| formula | symmetry | system | method | specific surface energy [J/m^2] |
|---|---|---|---|---|
| In3AlP4 | P3m1 | (11-20) surface, 8.1 Å film | PET-OMat-S+D3(BJ) (machine-learned potential) | 0.77 |